Relaxed structures from a DFT study of a free-standing 0.63 nm diameter [100] nanowire of Ru2Al3 (I4/mmm); 7 atoms per repeat

They can include metastable forms, forms that only their symmetry keeps from distorting, and reference structures, such as a clean host or a free molecule. Many lattices were held, and may come from another functional.

A wire (4 Al and 3 Ru atoms), relaxed in PBEsol:
7
Lattice="3.076 0 0 0 16.4 0 0 -8.2 14.2028" pbc="T F F"
Ru 1.538 4.482 4.719
Al 0 5.78 5.993
Al 0 3.047 6.058
Ru 1.538 1.723 7.508
Ru 1.538 4.681 7.678
Al 0 3.007 8.796
Al 0 5.98 8.958

A wire (4 Al and 3 Ru atoms), relaxed in r2SCAN:
7
Lattice="3.076 0 0 0 16.4 0 0 -8.2 14.2028" pbc="T F F"
Ru 1.538 4.476 4.709
Al 0 5.764 5.987
Al 0 3.061 6.074
Ru 1.538 1.711 7.503
Ru 1.538 4.698 7.694
Al 0 3.003 8.778
Al 0 5.986 8.966

A wire (4 Al and 3 Ru atoms, net moment 0.8 μB), relaxed in r2SCAN:
7
Lattice="3.076 0 0 0 16.4 0 0 -8.2 14.2028" pbc="T F F"
Ru 1.538 4.474 4.704
Al 0 5.759 5.994
Al 0 3.057 6.07
Ru 1.538 1.707 7.5
Ru 1.538 4.696 7.692
Al 0 3.01 8.772
Al 0 5.997 8.978
